1. tetragonal MoRh6Pt (No. 123): r2SCAN elastic constant C11 430 GPa, elastic constant C12 217 GPa, elastic constant C13 202 GPa, elastic constant C33 440 GPa, elastic constant C44 169 GPa, elastic constant C66 201 GPa
2. orthorhombic NiCuAuZn (No. 47): r2SCAN bulk modulus B 166 GPa
3. monoclinic Cs2Ba3Cu2Sb2S10 (No. 12): r2SCAN+rVV10 pressure derivative of the band gap -26.7 meV/GPa, computed band gap volume deformation potential 0.94 eV, computed logarithmic volume derivative of the minimum direct bandgap 0.99 eV, bulk modulus under hydrostatic loading 35.1 GPa
4. monoclinic SrYCuTe3 (No. 11): r2SCAN+rVV10 zz component of the Sr electric-field-gradient tensor in its principal axis system -1.66 ×10²¹ V/m², strontium electric field gradient (EFG) asymmetry parameter 0.66, magnitude of e²qQ/h at the Sr site 12.2 MHz, max. NQR freq. (Sr) 1.96 MHz, zz component of the Y electric-field-gradient tensor in its principal axis system -1.32 ×10²¹ V/m², yttrium electric field gradient (EFG) asymmetry parameter 0.19
5. orthorhombic YAuS2 (No. 62): r2SCAN pressure derivative of the band gap -30.1 meV/GPa, computed band gap volume deformation potential 1.56 eV, computed logarithmic volume derivative of the minimum direct bandgap 1.52 eV, bulk modulus under hydrostatic loading 52.0 GPa
6. tetragonal MgFe2Rh3 (No. 123): r2SCAN spectral reflectance R(λ) at 450 nm 59 %, spectral reflectance R(λ) at 550 nm 62 %, spectral reflectance R(λ) at 633 nm 59 %, spectral reflectance R(λ) at 650 nm 58 %
7. C7H8N2OS2 (P-1): r2SCAN+rVV10 electron effective mass for density of states calculations 1.9 m_e, NC (300 K) 6.5e+19 cm^-3, CB1–CB2 separation 0.24 eV, hole effective mass mh* 4.0 m_e, effective hole mass for density of states calculations 5.7 m_e, valence band effective density of states Nv at 300 K 3.4e+20 cm^-3
8. tetragonal ScPdPtAu (No. 119): r2SCAN Drude plasma energy ħΩ_p 4.66 eV, rms band velocity at the Fermi level 6.89 ×10⁵ m/s, bulk resistivity × electron mean free path 16.2 ×10⁻¹⁶ Ω m², lowest free-carrier plasma energy 3.96 eV, ħω_p (max) 5.82 eV, ρλ product along the best axis 10.6 ×10⁻¹⁶ Ω m²